According to HSE06 hybrid DFT, the (010) surface of CdSnZnO3 (P21/m) (4.4 Å film) has a surface formation energy of 0.48 J/m².

According to GGA-PBEsol, an Al-for-Ga substitution in rhombohedral Co1 Ga1 Pt1 Ti1 (R3m) (1 in every 8 substituted) has a density of states N(E) averaged over approximately E_F ± 0.4 eV of 0.519 states/eV per atom, a total spin magnetic moment of the cell of 0.006 μ_B and a maximum atom-resolved spin moment of 1.268 μ_B.

According to GGA-PBEsol, a neutral Ag-site vacancy (next to 2 Ag and 10 Au) in monoclinic Ag5 Au7 (C2/m) (36-atom host supercell) has a density of states N(E) averaged over approximately E_F ± 0.4 eV of 0.274 states/eV per atom.

According to DFT-LDA, a Sn-for-Al substitution (site 4 of 5) in monoclinic ordered In0.375Al0.625N (Cm) (1 in every 10 substituted) (remark: doubtful) has a total spin magnetic moment of the cell of 0.000 μ_B and a maximum atom-resolved spin moment of 0.000 μ_B.